Simulation summary

Q: What does ωB97M-V//r2SCAN+rVV10 give for the reaction N-H* + HfCl4 → N-HfCl3* + HCl at a full inhibitor layer of acetic acid (bound by AcOH + NH2* → C2H3O2* + NH3; 4.3 per nm²) on amorphous Si3N4 film surface with NH2 and NH site densities of 4.3 and 4.3 nm⁻², respectively (1.16 nm² cell) (remark: not checked against measurements; its edge-sharing tetrahedra may be unusually reactive; one patch of a glass that a learned potential made; the slab has a lower form)?
A: The transition-state energy (relative to the separated reactants) is 0.31 eV, the activation barrier (from the adsorbed state) is 2.26 eV, the shift of the transition-state energy by the inhibitor (inhibited less uninhibited surface, each at its best site) is 1.63 eV, the reaction energy (from the separated reactants to the adsorbed products) is 0.16 eV and the reaction energy (from the separated reactants to the separated products) is 0.18 eV.

Q: What does r2SCAN+rVV10 give for the reaction AlMe2(OiPr) → AlMe(OiPr)* + Me* (AlMe2(OiPr) = isopropoxodimethylaluminium) at a full inhibitor layer of acetylacetone (enol) (bound by Hacac → C5H7O2* + ½ H2; 2.5 per nm²), less one molecule per cell, on bare (0001) face of ruthenium (1.57 nm² cell) (remark: not checked against measurements)?
A: The transition-state energy (relative to the separated reactants) is -1.59 eV and the activation barrier (from the adsorbed state) is 0.14 eV.

Q: What does optB88-vdW//r2SCAN+rVV10 give for the reaction O-H* + HfCp(NMe2)3 → O-Hf(C5H5)(NMe2)2* + HNMe2 (HfCp(NMe2)3 = (cyclopentadienyl)tris(dimethylamido)hafnium) at a full inhibitor layer of HCOOH (bound by HCOOH + OH* → CHO2* + H2O; 4.1 per nm²), less one molecule per cell, on amorphous SiO2 with 4.1 OH per 100 Å² of surface (1.45 nm² cell) (remark: not checked against measurements; from a constrained structure, not a true saddle; one patch of a glass that a learned potential made; other bonds change too; the slab has a lower form)?
A: The transition-state energy (relative to the separated reactants) is -1.74 eV and the shift of the transition-state energy by the inhibitor (inhibited less uninhibited surface, each at its best site) is 0.16 eV.

Task: estimate the rev-vdW-DF2//r2SCAN+rVV10 result for the reaction HfCl4 → HfCl4* (between the inhibitors) at a full inhibitor layer of butanal (bound by butanal → C4H7O* + ½ H2; 5.6 per nm²), less one molecule per cell, on clean TiN (100) facet (1.78 nm² cell) (remark: not checked against measurements; the top may be a constrained point on the way into the layer).
Answer: transition-state energy (relative to the separated reactants) -0.08 eV and activation barrier (from the adsorbed state) 0.18 eV

Q: What does rev-vdW-DF2 on r2SCAN+rVV10 geometries give for the reaction Si-H + H2S → Si-SH + H2 of one molecule with one Si-H bond in a-SiN:H with 20 at.% H (Si44N62H26 model) (at one 1.47 Å bond picked as typical, with the attacked Si bonded to 1 H and 3 N, and the leaving H to 1 Si) (remark: barely checked against measurements; the glass is a bond-switching model; other bonds change too; probably about 0.2 eV too low, to judge by coupled cluster on molecules; leaves out any barrier to the bond's final parting)?
A: The transition-state energy (relative to the free gas and the empty glass) is 2.02 eV and the activation barrier (from the molecule's lowest state beside the bond) is 1.61 eV.

Q: What does r2SCAN+rVV10 give for the reaction Si-O + NH3 → Si-NH2 + H-O of one molecule with one Si-O bond in glassy Al2SiO5 (at one 1.61 Å bond picked as typical, with the attacked Si bonded to 4 O, and the leaving O to 1 Si and 1 Al at an angle of 150° to the bond) (remark: barely checked against measurements; a learned potential made the glass; other bonds change too; probably about 0.2 eV too low, to judge by coupled cluster on molecules; the search is unsure in glasses with a metal; the highest of 2 saddles; the attacked bond doesn't fully break; a higher saddle may lie on the way)?
A: The transition-state energy (relative to the free gas and the empty glass) is 2.43 eV.

Q: What does r2SCAN+rVV10 give for the reaction O-H* + Hf(MeCp)2Me(OMe) → O-Hf(MeCp)2(OMe)* + CH4 (Hf(MeCp)2Me(OMe) = methoxo(methyl)bis(methylcyclopentadienyl)hafnium) at a full inhibitor layer of trimethoxy(propyl)silane (bound by Si(nPr)(OMe)3 + H* → SiC5H13O2* + CH4O; 2.5 per nm²) on amorphous HfO2 with 6.7 OH per 100 Å² of surface (1.19 nm² cell) (remark: not checked against measurements; from a constrained structure, not a true saddle; one patch of a glass that a learned potential made)?
A: The transition-state energy (relative to the separated reactants) is 3.90 eV, the activation barrier (from the adsorbed state) is 4.73 eV and the shift of the transition-state energy by the inhibitor (inhibited less uninhibited surface, each at its best site) is 4.52 eV.

Q: What does r2SCAN+rVV10 give for the reaction [CH3S]* + MoCl5 → Cl* + [CH3S]MoCl4 at a full inhibitor layer of methanethiol (bound by MeSH + OH* → CH3S* + H2O; 4.5 per nm²) on amorphous Al2O3 with 7.2 OH per nm² (1.11 nm² cell) (remark: not checked against measurements; from a constrained structure, not a true saddle; one patch of a glass that a learned potential made; the products lie above the transition state; the slab has a lower form)?
A: The transition-state energy (relative to the separated reactants) is -1.27 eV.

Task: estimate the optB88-vdW//r2SCAN+rVV10 result for the reaction Mo(NtBu)2(NMe2)2 → Mo(NtBu)(NMe2)2* + NtBu* (Mo(NtBu)2(NMe2)2 = bis(tert-butylimido)bis(dimethylamido)molybdenum) on bare C54-TiSi2(001) (1.57 nm² cell) (remark: r2SCAN+rVV10 missed its lab check on barriers; a lower path may exist; other bonds change too; the slab has a lower form).
Answer: transition-state energy (relative to the separated reactants) -3.34 eV

Task: estimate the optB88-vdW//r2SCAN+rVV10 result for the reaction Ru(EtCp)2 → C14H17Ru* + H* (by C-H scission; Ru(EtCp)2 = bis(ethylcyclopentadienyl)ruthenium) at a full inhibitor layer of (dimethylamino)trimethylsilane (bound by SiMe3(NMe2) → SiC5H14N* + ½ H2; 2.0 per nm²), less one molecule per cell, on bare (110) face of tungsten (1.48 nm² cell) (remark: not checked against measurements; other bonds change too).
Answer: transition-state energy (relative to the separated reactants) -2.66 eV, shift of the transition-state energy by the inhibitor (inhibited less uninhibited surface, each at its best site) 0.46 eV and reaction energy (from the separated reactants to the adsorbed products) -3.64 eV

Q: What does rev-vdW-DF2 on r2SCAN+rVV10 geometries give for the reaction Si-N + H2 → Si-H + H-N of one molecule with one Si-N bond in hydrogenated amorphous silicon carbonitride (SiCN:H) with 39% H (modelled as Si36N22C28H54) (at one 1.79 Å bond picked for a low transition state, with the attacked Si bonded to 1 N and 3 C, and the leaving N to 3 Si at angles of 106° and 115° to the bond) (remark: barely checked against measurements; the glass is a bond-switching model; other bonds change too; probably about 0.2 eV too low, to judge by coupled cluster on molecules; the highest of 2 saddles)?
A: The transition-state energy (relative to the free gas and the empty glass) is 1.60 eV and the activation barrier (from the molecule's lowest state beside the bond) is 1.73 eV.

Task: estimate the PBE0-D3(BJ) on r2SCAN+rVV10 geometries result for the reaction S-S + HF → S-F + H-S of one molecule with one S-S bond in glassy GeS2 (lowest found in a search over such bonds) (remark: barely checked against measurements; a learned potential made the glass; probably about 0.2 eV too low, to judge by coupled cluster on molecules).
Answer: transition-state energy (relative to the free gas and the empty glass) 2.15 eV

Task: estimate the rev-vdW-DF2//r2SCAN+rVV10 result for the reaction Ru(EtCp)2 → Ru(EtCp)* + EtCp* (Ru(EtCp)2 = bis(ethylcyclopentadienyl)ruthenium) at a full inhibitor layer of 1-hexyne (bound by BuCCH → C6H9* + ½ H2; 6.1 per nm²) on bare (111) face of copper (1.48 nm² cell) (remark: not checked against measurements; a structure isn't fully relaxed; a surface atom is drawn up, over an unknown barrier; from a constrained structure, not a true saddle; its electronic state is in doubt).
Answer: transition-state energy (relative to the separated reactants) 5.53 eV, activation barrier (from the adsorbed state) 5.89 eV and shift of the transition-state energy by the inhibitor (inhibited less uninhibited surface, each at its best site) 5.42 eV

Q: What does r2SCAN+rVV10 give for the reaction La-O + H2O → La-OH + H-O of one molecule with one La-O bond in glassy La2Si2O7 (at one 2.64 Å bond picked as typical, with the attacked La bonded to 8 O, and the leaving O to 1 Si and 3 La at angles of 94°, 98° and 113° to the bond) (remark: barely checked against measurements; a learned potential made the glass; other bonds change too; probably about 0.2 eV too low, to judge by coupled cluster on molecules; the search is unsure in glasses with a metal; the attacked bond doesn't fully break; a higher saddle may lie on the way)?
A: The transition-state energy (relative to the free gas and the empty glass) is 0.31 eV and the activation barrier (from the molecule's lowest state beside the bond) is 1.27 eV.

Task: estimate the rev-vdW-DF2 on r2SCAN+rVV10 geometries result for the reaction Si-Si + H2 → Si-H + H-Si of one molecule with one Si-Si bond in hydrogenated amorphous silicon, with 10% H (modelled as H12Si108) (at one 2.37 Å bond picked for a low transition state, with the attacked Si bonded to 4 Si, and the leaving Si to 4 Si at angles of 84°, 121° and 131° to the bond) (remark: barely checked against measurements; a learned potential made the glass; other bonds change too; some cells of the glass have a lower form; probably about 0.2 eV too low, to judge by coupled cluster on molecules; the highest of 2 saddles; a higher saddle may lie on the way).
Answer: transition-state energy (relative to the free gas and the empty glass) 1.11 eV

Q: What does r2SCAN on r2SCAN+rVV10 geometries give for the reaction Si-O + H2O → Si-OH + H-O of one molecule with one Si-O bond in H-containing amorphous SiOCN (11 at.% H, simulated as Si40O40N18C10H14) (at one 1.66 Å bond picked as typical, with the attacked Si bonded to 2 O, 1 N and 1 C, and the leaving O to 2 Si at an angle of 120° to the bond) (remark: barely checked against measurements; the glass is a bond-switching model; probably about 0.2 eV too low, to judge by coupled cluster on molecules; the attacked bond doesn't fully break)?
A: The transition-state energy (relative to the free gas and the empty glass) is 1.70 eV and the activation barrier (from the molecule's lowest state beside the bond) is 2.01 eV.

Q: What does optB88-vdW//r2SCAN+rVV10 give for the reaction MoO2Cl2 → MoO2Cl* + Cl* at a full inhibitor layer of trimethoxy(propyl)silane (bound by Si(nPr)(OMe)3 → SiC5H13O2* + CH2O* + ½ H2; 2.0 per nm²) on bare (110) face of molybdenum (1.54 nm² cell) (remark: not checked against measurements; the inhibitors move aside, over an unknown barrier; the top may be a constrained point on the way into the layer)?
A: The transition-state energy (relative to the separated reactants) is -0.56 eV.

Q: What does r2SCAN on r2SCAN+rVV10 geometries give for the reaction Ga-O + H2 → Ga-H + H-O of one molecule with one Ga-O bond in glassy InGaZnO4 (mean over 3 typical bonds) (remark: barely checked against measurements; a learned potential made the glass; probably about 0.2 eV too low, to judge by coupled cluster on molecules; the search is unsure in glasses with a metal; reducing the cations instead may be far more favourable; at some sites the attacked bond doesn't fully break)?
A: The transition-state energy (relative to the free gas and the empty glass) is 2.23 eV.

Q: What does r2SCAN+rVV10 give for the reaction Si-N + HBr → Si-Br + H-N of one molecule with one Si-N bond in glassy Si2N2O (at one 1.75 Å bond picked as typical, with the attacked Si bonded to 2 O and 2 N, and the leaving N to 3 Si at angles of 131° and 132° to the bond) (remark: barely checked against measurements; a learned potential made the glass; probably about 0.2 eV too low, to judge by coupled cluster on molecules)?
A: The transition-state energy (relative to the free gas and the empty glass) is 2.95 eV and the activation barrier (from the molecule's lowest state beside the bond) is 1.51 eV.

Q: What does r2SCAN+rVV10 give for the reaction Si-C + NH3 → Si-NH2 + H-C of one molecule with one Si-C bond in Si32C16O48H32 model of organosilicate glass (SiCOH) in which one bridge in four is CH2 (at one 1.88 Å bond picked for a low transition state, with the attacked Si bonded to 1 O and 3 C, and the leaving C to 2 H and 2 Si at angles of 103°, 112° and 120° to the bond) (remark: barely checked against measurements; the glass is a bond-switching model; probably about 0.2 eV too low, to judge by coupled cluster on molecules)?
A: The transition-state energy (relative to the free gas and the empty glass) is 1.55 eV and the activation barrier (from the molecule's lowest state beside the bond) is 0.75 eV.

Q: What does r2SCAN+rVV10 give for the etch step (*Si)2SiBr2 + Br(g) → (*Si)SiBr3 + *Si• (Br• breaking the Si-Si back bond; once the site has reacted with 1 Br2) on silicon (100)-(2×1) with a single bromine on each dimer atom (1.18 nm² cell) (remark: this method missed its lab check on barriers; a barrierless path may exist; a lower path may exist; includes the strain of a crowded layer; one ligand starts as a bridge to another atom; other bonds change too; semilocal DFT tends to lower or remove radicals' barriers; the saddle covers only part of the step; without the halogen atom's spin-orbit coupling)?
A: The transition-state energy (relative to the separated reactants) is 0.16 eV.

Task: estimate the rev-vdW-DF2//r2SCAN+rVV10 result for the reaction MoCl5 → MoCl4* + Cl* at a full inhibitor layer of butylphosphonic acid (bound by BuPO3H2 + OH* → PC4H10O3* + H2O; 4.5 per nm²), less one molecule per cell, on m-ZrO2(-111) hydroxylated with 4.5 bridging OH nm⁻² (1.33 nm² cell) (remark: not checked against measurements; an unconfirmed saddle; the reference layer relaxed to a lower form).
Answer: transition-state energy (relative to the separated reactants) 1.10 eV, activation barrier (from the adsorbed state) 1.73 eV and shift of the transition-state energy by the inhibitor (inhibited less uninhibited surface, each at its best site) 3.58 eV

Task: estimate the r2SCAN+rVV10 result for the reaction O-H* + Hf(NMe2)4 → O-Hf(NMe2)3* + HNMe2 (Hf(NMe2)4 = tetrakis(dimethylamido)hafnium) at a full inhibitor layer of butanethiol (bound by BuSH + OH* → C4H9S* + H2O; 2.7 per nm²) on amorphous TiO2 with 4.1 OH per 100 Å² of surface (1.46 nm² cell) (remark: not checked against measurements; a lower path may exist; a surface atom is drawn up, over an unknown barrier; from a constrained structure, not a true saddle; one patch of a glass that a learned potential made; the top may be a constrained point on the way into the layer).
Answer: transition-state energy (relative to the separated reactants) -0.52 eV and shift of the transition-state energy by the inhibitor (inhibited less uninhibited surface, each at its best site) 1.67 eV

Task: estimate the PBE0-D3(BJ) on r2SCAN+rVV10 geometries result for the reaction Si-CH3 + HF → Si-F + CH4 of one molecule with one Si-CH3 bond in a-SiC:H with 42 at.% H (modeled as Si40C44H60) (at one 1.85 Å bond picked for a low transition state, with the attacked Si bonded to 4 C, and the leaving C to 3 H and 1 Si at angles of 105°, 111° and 116° to the bond) (remark: barely checked against measurements; the glass is a bond-switching model; probably about 0.2 eV too low, to judge by coupled cluster on molecules).
Answer: transition-state energy (relative to the free gas and the empty glass) 1.26 eV and activation barrier (from the molecule's lowest state beside the bond) 1.64 eV